First-principles data

A Li interstitial next to a monovacancy in diamond cubic silicon (charge +1, spin 1, about Cs symmetry, nucleus: Si with 3 Si at 2.32 to 2.36 Å and 1 Li at 2.54 Å, 4.26 Å from the atom with the most spin) was studied in HSE06 (remark: the isotropic part lacks core polarization), where its smallest-magnitude principal value of the ²⁹Si hyperfine tensor equals -28.6 MHz, its ²⁹Si principal hyperfine coupling constant (intermediate in magnitude) equals -29.3 MHz and its ²⁹Si A-tensor eigenvalue of greatest magnitude equals -97.2 MHz.